{"compound": "zirconium manganese germanide (ZrMnGe)", "space_group": "I4/mmm, no. 139", "system": "uniaxial strain ε = +0.75% along [001]", "method": "DFT-LDA", "net magnetization [μB/atom]": 0.4}
{"compound": "manganese cadmium sulfide (MnCdS₂)", "space_group": "P4̄m2, no. 115", "method": "vdW-DF-cx", "remark": "not the ground state", "net magnetization [μB/atom]": 1.2}
{"compound": "titanium chromium telluride (Ti₃CrTe₆)", "space_group": "R3̄, no. 148", "method": "r²SCAN", "net magnetization [μB/atom]": 0.6}
{"compound": "MnS2", "space_group": "P-3m1", "method": "rev-vdW-DF2", "net magnetization [μB/atom]": 0.9}
{"compound": "chromium vanadate", "space_group": "C2/m, no. 12", "method": "HSE", "net magnetization [μB/atom]": 0.5}
{"compound": "MnAl3", "space_group": "P42/mnm", "system": "+1.6% biaxial strain in the (001) plane, other dimensions held", "method": "MN15-L", "net magnetization [μB/atom]": 0.5}
{"compound": "Mn4PAs3", "space_group": "Pm", "system": "+3.6% uniaxial strain along [001], other dimensions held", "method": "HSE", "net magnetization [μB/atom]": 1.5}
{"compound": "intermetallic Sc₂Ru₃Co", "space_group": "R3̄m, no. 166", "method": "WC", "net magnetization [μB/atom]": 0.1}
{"compound": "EuAgTeF", "space_group": "P4/nmm", "system": "+1.5% uniaxial strain along [110]", "method": "GGA-PBEsol", "net magnetization [μB/atom]": 1.8}
{"compound": "strontium palladium iron antimonide (SrPdFeSb₂)", "space_group": "F222, no. 22", "method": "r²SCAN", "net magnetization [μB/atom]": 0.0}
{"compound": "FePd8", "space_group": "I4/mmm", "system": "spins alternating (101) planes", "method": "r²SCAN", "net magnetization [μB/atom]": 0.0}
{"compound": "manganese iridium oxide (MnIr₃O₈)", "space_group": "R3̄m, no. 166", "method": "HSE12s", "remark": "doubtful", "net magnetization [μB/atom]": 0.0}
{"compound": "intermetallic MnFe₇", "space_group": "I4/mmm, no. 139", "system": "+5.4% [100]/[001] shear strain", "method": "GGA-PBEsol", "net magnetization [μB/atom]": 2.0}
{"compound": "manganese zinc fluoride (MnZnF₄)", "space_group": "P1̄, no. 2", "method": "r²SCANh", "remark": "not the ground state", "net magnetization [μB/atom]": 0.8}
{"compound": "Mn₂CoS₂O₄", "space_group": "Cm, no. 8", "method": "DFT-LDA", "net magnetization [μB/atom]": 0.6}
{"compound": "iron cobalt boride (FeCo₂B₄)", "space_group": "Immm, no. 71", "method": "HSE", "net magnetization [μB/atom]": 0.6}
{"compound": "Co4PtNi", "space_group": "P-6m2", "method": "GGA-PBEsol", "net magnetization [μB/atom]": 1.3}
{"compound": "Mn₆CN₂", "space_group": "P3̄1m, no. 162", "system": "external pressure of 5 GPa", "method": "GGA-PBEsol", "net magnetization [μB/atom]": 1.1}
{"compound": "manganese ditelluride", "space_group": "C2/m, no. 12", "method": "DFT-LDA", "net magnetization [μB/atom]": 1.0}
{"compound": "HgFeC₄N₄S₄", "space_group": "I4̄, no. 82", "method": "HSE", "net magnetization [μB/atom]": 0.3}
{"compound": "ScCo2", "space_group": "Fd-3m", "system": "on the lattice of UCo2", "method": "optB86b-vdW", "net magnetization [μB/atom]": 0.5}
{"compound": "Nb₂FeCoNi₂GaAl", "space_group": "Pmm2, no. 25", "method": "GGA-PBEsol", "net magnetization [μB/atom]": 0.2}
{"compound": "iron cobalt palladium boride (Fe₄Co₃PdB₄)", "space_group": "Amm2, no. 38", "system": "+3.6% [100]/[010] shear strain", "method": "r²SCAN", "net magnetization [μB/atom]": 1.1}
{"compound": "MgZrIrCo", "space_group": "P-43m", "method": "DFT-LDA", "net magnetization [μB/atom]": 0.1}
{"compound": "Ti3Fe3CN5", "space_group": "P3m1", "method": "OFR2", "net magnetization [μB/atom]": 0.5}
{"compound": "Fe5PtCoNi3", "space_group": "P4mm", "system": "+1.6% biaxial strain in the (001) plane, other dimensions held", "method": "r²SCAN", "net magnetization [μB/atom]": 1.9}
{"compound": "intermetallic Zn₄CoIr₇", "space_group": "C2, no. 5", "method": "WC", "net magnetization [μB/atom]": 0.2}
{"compound": "lead iron niobium oxide (Pb₃FeNb₂O₉)", "space_group": "P3̄m1, no. 164", "method": "HSE", "net magnetization [μB/atom]": 0.3}
{"compound": "intermetallic Nb₅Mn₄Co", "space_group": "P4/mmm, no. 123", "method": "r²SCAN", "net magnetization [μB/atom]": 0.2}
{"compound": "manganese tetraboride", "space_group": "Pnnm, no. 58", "method": "GGA-PBEsol", "net magnetization [μB/atom]": 0.1}
{"compound": "cesium europium telluride (CsEuTe₂)", "space_group": "P6₃/mmc, no. 194", "system": "uniaxial strain ε = +1.2% along [0001]", "method": "PBEsol+SOC", "net magnetization [μB/atom]": 1.5}
{"compound": "rutile vanadium dioxide", "space_group": "P4₂/mnm, no. 136", "method": "AM05", "net magnetization [μB/atom]": 0.3}